## zinc blende GaAs in F-43m, W_i, charge +3, spin 3/2, about Td symmetry, nucleus: As with 4 Ga at 2.51 to 2.53 Å and 1 W at 2.81 Å, 2.81 Å from the atom with the most spin, mean of 6 alike
DD-PBE0 on HSE06 geometries results
eQV_zz/h at the ⁷⁵As nucleus: -44.6 MHz
site spin magnetisation (Voronoi-cell integration): 0.086 electrons